Simulation summary

In4Al2P3Sb2As in R3 was studied in DFT (PBEsol), where its formation energy equals -0.2 eV per atom.